Computed values

RPBE on rescaled r²SCAN geometries gives a free-standing 1.01 nm diameter [100] nanowire of TiAl in P4/mmm (indices of the four-atom cell, 20 atoms per repeat, as Al10Ti10) (remark: not checked against measurements) a per-atom excess energy E_exc vs. bulk (0 K) of 0.793 eV atom⁻¹ and an excess energy normalized by the nominal surface area at 0 K of 1.96 J/m2.